the gas-phase dissociative ionization e⁻ + POCl → PO + Cl⁺ + 2 e⁻ / PBE0-D3(BJ)//ωB97X-D3(BJ) (remark: not checked against measurements) / thermodynamic energy threshold E_thr at 0 K 16.77 eV
4H-SiC in P63mc, no. 186, P-on-Si substitution neighboring the C self-interstitial, 4H polytype, charge 0, spin 1/2, on the hexagonal site of Si, about Cs symmetry, nucleus: C with 4 Si at 1.85 to 1.91 Å, 2.67 Å from the atom with the most spin, mean of 2 alike / hybrid DFT (HSE06) / isotropic HFCC for ¹³C 20.6 MHz / dipolar ¹³C hyperfine coupling constant T (A∥ = a_iso + 2T) 2.34 MHz / net spin within the atom's Voronoi cell 0.021 electrons / l = 0 projected spin population in the atom's PAW sphere 0.004 electrons / Np↑ − Np↓ in the atom's PAW sphere 0.011 electrons